## cleavage of nitrogen from surface-bound CH₂N, with CH₂ and N both staying adsorbed, on CoSi₂(111) terminated by silicon
harmonic transition-state theory on RPBE//rev-vdW-DF2 results
remark: the surface itself rearranges
log10 of the backward rate constant in s⁻¹ (300 °C, per site at unit coverages): 4.5